| crystal | system | theory | remark | result |
|---|---|---|---|---|
| Nb_4 supported on non-terminated Ge(100) with a p(2×2) buckled-dimer structure | lowest-lying isomer found, unreacted with the support | HSE06+D3(BJ)//r2SCAN+rVV10 | the same calculation in r2SCAN+rVV10 missed its lab check; an atom lies within the surface; the flat form isn't level | average binding energy per atom of the supported cluster, free-atom reference (positive = bound) 6.10 eV |
| a 3-atom Sn cluster on bare wurtzite ZnO(10-10) | lowest form found, unreacted with the surface | r2SCAN+rVV10 | this method missed its lab check | average binding energy per atom of the supported cluster, free-atom reference (positive = bound) 3.22 eV |
| a 6-atom Rh cluster on bare monoclinic ZrO2(-111) | lowest form found, unreacted with the surface | HSE06+D3(BJ)//r2SCAN+rVV10 | the same calculation in r2SCAN+rVV10 missed its lab check | average binding energy per atom of the supported cluster, free-atom reference (positive = bound) 3.37 eV; binding energy relative to separate adsorbed clusters of 4 and 2 atoms (positive if bound) 1.47 eV |
| Pd_3 on α-cristobalite SiO2(101) with 4.9 F/nm² | lowest-lying isomer found, unreacted with the support | r2SCAN+rVV10 | this method missed its lab check | average binding energy per atom of the supported cluster, free-atom reference (positive = bound) 1.71 eV |